In3AlAs4 [P-43m], Na on In's site, an ordered alloy by DD-RSH-CAM (remark: may be too deep; a charge may not be stable) -> ZPL (e⁻ capture at q = -1) 0.63 eV, reorganization energy for electron capture by the q = -1 defect 0.24 eV, mean phonon energy ħω for electron capture at q = -1 19 meV, lower bound to the Huang-Rhys S factor for electron capture at a centre in charge state -1 12.3, classical CC-diagram barrier to nonradiative electron trapping by a defect of charge -1 0.16 eV, vertical emission energy for radiative electron capture by the -1 state 0.39 eV
HfZrO4 [P-1], In on Zr's site, an ordered alloy by r²SCAN with HSE06 band edges + a polaron self-interaction correction (remark: a charge may not be stable; this method missed its lab check on levels) -> ZPL (e⁻ capture at q = 0) 4.49 eV, reorganization energy for electron capture by the q = 0 defect 1.11 eV, mean phonon energy ħω for electron capture at q = 0 49 meV, lower bound to the Huang-Rhys S factor for electron capture at a centre in charge state 0 22.8, classical CC-diagram barrier to nonradiative electron trapping by a defect of charge 0 2.58 eV, emission linewidth at 300 K for electron capture by the 0 charge state 0.64 eV
diamond-cubic Ge, substitutional oxygen by HSE06 hybrid DFT (remark: an unsure finite-size correction; a less sure level; this method missed its lab check on levels) -> ZPL (e⁻ capture at q = 0) 0.51 eV
orthorhombic Si<sub>2</sub>CN<sub>4</sub> [Aea2, orthorhombic], interstitial arsenic by r²SCAN with HSE06 band edges (remark: a lower state may be missing) -> no-phonon line energy for hole trapping by the defect in charge state -1 2.95 eV, reorganization energy for hole capture by the q = -1 defect 1.09 eV, mean phonon energy ħω for hole capture at q = -1 85 meV, classical barrier for nonradiative hole capture in charge state -1 0.79 eV, emission FWHM at 300 K for hole capture in charge state -1 0.74 eV
3C-SiC [F-43m], I on C's site by HSE06 hybrid DFT -> no-phonon line energy for hole trapping by the defect in charge state +2 1.36 eV, reorganization energy for hole capture by the q = +2 defect 0.13 eV, mean phonon energy ħω for hole capture at q = +2 76 meV, Huang–Rhys factor S (lower bound, hole capture, q = +2) 1.7, classical barrier for nonradiative hole capture in charge state +2 2.91 eV, PL peak position for radiative hole capture by the +2 charge state 1.23 eV
diamond cubic Si [Fd-3m, cubic], substitutional tellurium by r²SCAN with HSE06 band edges -> no-phonon line energy for hole trapping by the defect in charge state +1 0.64 eV, reorganization energy for hole capture by the q = +1 defect 0.05 eV, emission FWHM at 300 K for hole capture in charge state +1 0.12 eV
ZB InP, sodium dopant on an indium site by DD-RSH-CAM -> ZPL (e⁻ capture at q = -1) 0.83 eV, reorganization energy for electron capture by the q = -1 defect 0.25 eV, mean phonon energy ħω for electron capture at q = -1 20 meV, lower bound to the Huang-Rhys S factor for electron capture at a centre in charge state -1 12.5, classical CC-diagram barrier to nonradiative electron trapping by a defect of charge -1 0.34 eV, vertical emission energy for radiative electron capture by the -1 state 0.58 eV
monoclinic Al<sub>3</sub>YN<sub>4</sub> [Cm, monoclinic], arsenic dopant on a nitrogen site, chemically ordered alloy, 2a site, 4 Al neighbors, mean bond length 2.02 Å by r²SCAN with HSE06 band edges (remark: a lower state may be missing; a charge may not be stable) -> ZPL (e⁻ capture at q = +1) 2.78 eV, reorganization energy for electron capture by the q = +1 defect 0.51 eV, mean phonon energy ħω for electron capture at q = +1 64 meV, lower bound to the Huang-Rhys S factor for electron capture at a centre in charge state +1 8.0, classical CC-diagram barrier to nonradiative electron trapping by a defect of charge +1 2.52 eV, emission linewidth at 300 K for electron capture by the +1 charge state 0.46 eV